DFT results

According to r2SCAN+rVV10, anatase-type TiO₂ containing 2 interstitial Li and 2 Ti-site Y for every 8 formula units (lowest-energy configuration found, relaxed to zero stress, space group P-1) (remark: not checked against measurements; the anatase cell is partly reconstructed) has an average Ti bond length of 1.916 angstrom, an effective coordination number of Ti of 5.2, an average Y bond length of 2.328 angstrom, an effective coordination number of Y of 6.7, an average Li bond length of 1.912 angstrom and an effective coordination number of Li of 5.
According to RPBE//rev-vdW-DF2, adsorbed cyclo[CH(Si)CHCHCHCH] on the Si-terminated IrSi(011) surface (axes b < a < c) (remark: the same calculation in rev-vdW-DF2 missed its lab check) has a formation energy relative to SiH₄(g), CH₄(g) and H₂(g) of 5.84 eV.
According to r2SCAN molecular dynamics, the recoil ejection of WCl from the surface of (110)-oriented tungsten with 4.7 × 10¹⁴ chlorine atoms/cm² added to its bare surface (kick along the outward normal to the group WCl as a whole with ligands that it shared with its neighbours, which has 10 W-W, 1 W-Cl and 2 Cl-W bonds to the surface and whose W lies 1.83 Å below the highest atom, 0.85 nm² cell at 0 K, one trajectory after a recoil of 13.84 eV) has a restoring force on WCl at 158.89 fs of 1.71 eV/Å, a restoring force on WCl at 201.78 fs of 1.02 eV/Å and a restoring force on WCl at 255.19 fs of 0.37 eV/Å.
At the r2SCAN+rVV10//rev-vdW-DF2 level, the reaction cyclo[CH(SiH₂)CHCHCHCH]* → (Cp)* + SiH₂* on Si-terminated NiSi₂(111) (remark: the same calculation in rev-vdW-DF2 missed its lab check) shows an ETS − EIS, with the adsorbed reactant as initial state of 1.36 eV.
At the ωB97M(2)//PBE0-D3(BJ) level, the gas-phase reaction Al(CH3CH(CH2)CH3)2Cl → Al(CH3CH(CH2)CH3)Cl + CH3CH(CH2)CH3 (remark: not checked against measurements) shows a molar reaction enthalpy at 298 K of 335.6 kJ/mol.
According to transition-state theory on r2SCAN+rVV10, one N2 molecule in 7 at.% F-doped silica glass (SiOF) modeled as Si₃₆F₈O₆₈ (at one supercell's bottleneck, ringed by 8 Si and 8 O atoms and centred 2.42 Å from the nearest atom of the empty host, with a closest N–O contact of 2.73 Å) (remark: not checked against measurements; the glass is a bond-switching model; uncertain by an order of magnitude or more; a real film may be far more permeable) has a decadic logarithm of the gas permeability coefficient in mol·m⁻¹·s⁻¹·Pa⁻¹ for that cell at infinite dilution and 25 °C of -20.4, a decadic logarithm of the gas permeability coefficient in mol·m⁻¹·s⁻¹·Pa⁻¹ for that cell at infinite dilution and 200 °C of -18.3, a decadic logarithm of the gas permeability coefficient in mol·m⁻¹·s⁻¹·Pa⁻¹ for that cell at infinite dilution and 400 °C of -17.2 and a decadic logarithm of the gas permeability coefficient in mol·m⁻¹·s⁻¹·Pa⁻¹ for that cell at infinite dilution and 900 °C of -15.9.
At the PBEsol + Boltzmann transport level, Al-terminated θ-CuAl2(001) with one adsorbed O atom per cell (144 Å² surface cell) (remark: the same calculation in r2SCAN missed its lab check on pure metals) shows a complement of the specularity parameter, 1 - p (0 for specular scattering) of 0.326, a thickness-normalized surface resistivity contribution, Δρ·t per surface, thick film of 6.19 μΩ cm nm, a per-defect diffuse scattering cross section of 22.1 Å² and a Δ(ρd) at 1 defect/nm², relative to the clean surface of 4.20 μΩ cm nm.
According to DFT-HSE06, N on O's site in amorphous InGaZnO4 (at an O site originally bonded to Ga at 1.90 Å, Zn at 2.13 Å, In at 2.18 Å, In at 2.25 Å, Fermi level at the conduction band minimum, against ½N2 and ½O2) (remark: a learned potential made the glass; not checked against measurements, and a related check on crystals missed; one site in one model) has an E_f (q = +1) of 5.77 eV and an E_f (q = -1) of 3.81 eV.
At the r2SCAN ΔSCF on r2SCAN+rVV10 geometries level, a Ta atom (bonded to 5 N) of gaseous pentakis(dimethylamido)tantalum (Ta(NMe2)5) (isolated molecule) (remark: its lab check passed, but lacked some of these elements; its calibration, in a metal, may not carry over; less sure for a transition metal in a compound) shows a Ta 4f7/2 XPS binding energy on the vacuum scale with single-line experimental calibration of 29.38 eV.
According to optB88-vdW//rev-vdW-DF2, the reaction IrCl(CO)3* + AlH3* → Ir(CO)3* + AlH3Cl* on Al/Ir-terminated IrAl(110) (remark: the same calculation in rev-vdW-DF2 missed its lab check; a bond is so stretched that an adsorbate may be little more than its pieces; the path may rise further; the barrier may be far too high, as the path may not begin at the reactant's lowest pose; only an estimate, as no saddle converged) has an activation energy relative to the separately adsorbed reactants of 1.01 eV.
According to ωB97M-V//ωB97X-D3(BJ), the gas-phase dissociative electron attachment e⁻ + TiCpMe3 → TiMe3⁻ + Cp (remark: not checked against measurements; a ground state's spin is unsure) has a thermochemical onset at 0 K of 3.13 eV.
At the PBE0-D3(BJ)//ωB97X-D3(BJ) level, the gas-phase dissociative ionization e⁻ + AlCl2(NEt2) → AlCl(NEt2) + Cl⁺ + 2 e⁻ (remark: not checked against measurements) shows a thermochemical onset at 0 K of 17.93 eV.
According to r2SCAN+rVV10//rev-vdW-DF2, the elementary step Mo(NH₃)Cl₄* → Mo(HCl)(NH₂)Cl₃* on β-Mo₂N(001) with Mo/N termination (remark: this method puts whole depositions too far uphill; may include the slab's own magnetism) has a reaction energy E_rxn, non-interacting separate adsorbates of 1.29 eV.
According to PW6B95-D3(BJ)//ωB97X-D3(BJ), the MoCl₅···SiH(OSiH₃)₃ reactant complex leading to Mo(Si(OSiH₃)₃)Cl₄ and HCl in the gas phase (doublet; second reactant: a molecular model of a hydride; surface modeled: silica) (remark: not checked against measurements) has a H(298 K) − ΣH(free reactants, 298 K) of -49.8 kJ/mol.
At the DFT-r2SCAN level, the Σ5 (310)[001] symmetric tilt coincidence-site-lattice boundary in CsCl-type NiAl with P occupying the Al site (0.78 nm² per solute atom) (remark: not checked against measurements; the host has moments that may be an artifact) shows a solute-induced change in the work of separation per solute atom in the Rice-Wang model, lowest-energy site on either fracture surface (negative = embrittling) of -0.70 eV, a segregation-induced change in ideal work of fracture per unit area, solute at its most stable site on either fracture surface of -0.14 J m-2 and a surface segregation energy from a substitutional site in bulk NiAl, solute at its most stable site on either fracture surface (negative if bound) of -1.53 eV.
At the PBE0-D3(BJ)/SMD//B3LYP-D4 with no outer waters level, the aqueous conversion of [Hf(C3H6NO2)(OH)3(H2O)] (distorted octahedral, singlet, ligand bound by 1 amine N and 1 carboxyl O) to [Hf(C3H7NO2)(OH)4(H2O)] (octahedral, singlet, ligand bound by 1 carboxyl O, protonated at amine N) (balanced by liquid water; ligand, in any protonation state: β-alaninate) (remark: not checked against measurements) shows a standard Gibbs energy difference (products − reactants) at 25 °C of 4.6 kJ/mol.
At the DFT-HSE06 level, a Si atom (bonded to 4 Si at 2.35 to 2.36 Å; 7.2 Å into the Si from the Si/SiO2 interface at the channel's upper face) in a stack of HfO2/SiO2 on Si(001) (remark: one small model of the interface) shows a ground-state intrinsic atomic orbital charge q_IAO of Si of 0.00 e.
According to DFT-r2SCAN, Al₂Pt (Fm-3m) (fluorite structure, uniaxial tension along [110], all other stress components relaxed) (remark: past the first instability in r2SCAN) has an E_strain at tensile strain ε = 20% of 292.0 meV per atom, an E_strain at tensile strain ε = 21.2% of 323.0 meV per atom and an E_strain at tensile strain ε = 21.9% of 338.7 meV per atom.
At the DFT-PBEsol level, Mn on the Ni site at the (011) twin boundary in MnP-type NiSi (0.66 nm² per solute atom) (remark: not checked against measurements) shows an E_seg at the most stable segregation site, relative to a substitutional site in bulk NiSi (negative if bound) of -0.11 eV.
At the r2SCAN+rVV10 level, the etch step SF6(g) → 3 F (each on 2 Ag) + SF3 (near the surface, with no covalent bond to it), where the SF3 is held as a cation (SF6 breaking its S-F bond) on bare Ag(111) (1.15 nm² cell) (remark: a structure isn't fully relaxed) shows a ZPE correction to Ea (from the adsorbed state) of -0.17 eV and a difference in zero-point vibrational energy between the transition state and the separated reactants of -0.17 eV.
At the r2SCAN with semicore states level, an In atom (bonded to 6 O at 2.10 to 2.45 Å) in amorphous mixed oxide of indium, gallium and zinc in the atomic proportions 2:3:1 (non-defective cell, melt-quench realization 2) (remark: such values missed their lab check, which had only other elements; a learned potential made the glass) shows a ¹¹⁵In quadrupolar coupling constant C_Q of -227 MHz.
According to rev-vdW-DF2, the Al(C₂H₅)₂Cl adsorbate on the Al/Rh-terminated RhAl(110) facet (remark: this method missed its lab check) has an adsorption energy (negative values indicate binding) of -1.80 eV and a formation energy relative to Al(s), CH₄(g), HCl(g) and H₂(g) of -0.07 eV.
According to transition-state theory on rev-vdW-DF2//r2SCAN+rVV10, the reaction EtOH → OEt* + H* (by O-H scission, with the H going to the surface's N; EtOH = ethanol) on clean TiN(100) (1.16 nm² slab cell, gas phase at 10 Pa) (remark: this method missed its lab check on sticking probabilities; the product can fall back, so it assumes a further step that takes 1 s) has a log10 of the site-normalised net rate (s⁻¹) at 150 °C, parallel reactions not considered of -4.9, a log10 of the site-normalised net rate (s⁻¹) at 250 °C, parallel reactions not considered of -6.3, a log10 of the site-normalised net rate (s⁻¹) at 350 °C, parallel reactions not considered of -7.3 and a log10 of the site-normalised net rate (s⁻¹) at 450 °C, parallel reactions not considered of -8.0.
At the r2SCAN+rVV10 level, wurtzite-structure AlN with 4.17% of its cation sites occupied by Nd (stress-free, Al₄₆Nd₂N₄₈ SQS supercell, one configuration) (remark: this method missed its lab check) shows a thickness-extensional coupling factor squared, k_t² of 6.8 %.